{"compound": "interstitial O near the interface of SiO2 on 4H-SiC(1-100)", "system": "4.7 Å into the amorphous SiO2 from interface 2, bonded to 1 O + 1 Si at charge 0, bonded to 2 Si at charge -2", "method": "r2SCAN", "remark": "one site in one model; the same calculation in HSE06 missed its lab check", "effective correlation energy U (charge -1) [eV]": 0.31}